* rutile magnesium fluoride, neutral missing fluorine atom (v_F), in the magnesium-rich limit, using a cell of 24 atoms: r2SCAN (remark: doubtful: it includes the strain energy of another functional's geometry) ΔEf 1.55 eV
* KNi2In9 intermetallic (No. 191), neutral missing indium atom (v_In) (next to 8 In and 2 Ni), 24-atom cell, μi = μi(pure element): PBEsol ΔEf 0.58 eV
* TiTaSi4 (F222), neutral Ta vacancy, 36-atom cell, from the pure elements: PBEsol ΔEf 3.61 eV
* thallium indium telluride (TlInTe5) (No. 82), neutral interstitial hydrogen (H_i), 28-atom cell, μi = μi(pure element): LAK (remark: doubtful: it includes the strain energy of another functional's geometry) ΔEf 0.93 eV
* Bi2FeAlO6 (R3), neutral antisite aluminum on the bismuth sublattice (site 2 of 2), 40-atom cell, from the pure elements: LDA (remark: not the ground state; doubtful: it includes the strain energy of another functional's geometry) ΔEf -2.51 eV
* Pd2AgSn2 intermetallic (No. 156), neutral tin-on-palladium antisite (Sn_Pd) (next to 3 Ag, 3 Pd and 5 Sn), 30-atom cell, μi = μi(pure element): PBEsol ΔEf 2.35 eV
* Au3Cd intermetallic (No. 221), neutral missing gold atom (v_Au), in the cadmium-rich limit, using a cell of 32 atoms: MACE-MPA-0 (machine-learned potential) ΔEf 0.25 eV
* YRu3AlSi (P-6m2), neutral Ru-on-Al antisite, 36-atom cell, from the pure elements: PBE (remark: doubtful: it includes the strain energy of another functional's geometry) ΔEf 2.08 eV
* tantalum tungsten silicide (TaWSi4) (No. 12), neutral silicon-on-tungsten antisite (Si_W), 36-atom cell, μi = μi(pure element): r2SCAN ΔEf 4.21 eV
* wurtzite indium(III) phosphide (No. 186), neutral missing indium atom (v_In), in the indium-rich limit, using a cell of 36 atoms: PET-OMat-S+D3(BJ) (machine-learned potential) ΔEf 4.15 eV
* ordered Mg0.5Cd0.5S (No. 166), neutral missing magnesium atom (v_Mg), 28-atom cell, μi = μi(pure element): PET-OMat-S (machine-learned potential) ΔEf 4.69 eV
* titanium molybdenum sulfide (TiMoS4) (No. 187), neutral molybdenum-on-titanium antisite (Mo_Ti), 24-atom cell, μi = μi(pure element): revPBE (remark: doubtful: it includes the strain energy of another functional's geometry) ΔEf 1.34 eV
* wurtzite MgO (P63mc), neutral H interstitial, 36-atom cell, Mg-rich: LDA (remark: doubtful: it includes the strain energy of another functional's geometry) ΔEf 2.27 eV
* BiSb3S3Te3 (No. 8), neutral missing tellurium atom (v_Te) (next to 3 Sb), 30-atom cell, μi = μi(pure element): LDA (remark: doubtful: it includes the strain energy of another functional's geometry) ΔEf 1.45 eV
* CdHgSTe (P3m1), neutral S vacancy, 36-atom cell, from the pure elements: PET-OMat-S+D3(BJ) (machine-learned potential) ΔEf 2.27 eV
* ordered Sn0.375Ge0.625 (No. 156), neutral missing tin atom (v_Sn) (next to 4 Sn), in the tin-rich limit, using a cell of 32 atoms: PBEsol (remark: doubtful: it includes the strain energy of another functional's geometry) ΔEf 0.94 eV